Computed values

Q: What does PET-OMAD-S (machine-learned potential) give for Cd2ZnSeTe2 in P3m1 (-0.8% biaxial strain in the (10-10) plane)?
A: The energy relative to the unstrained cell is 0.858 meV/atom and the mean in-plane stress, positive in tension is -0.570 GPa.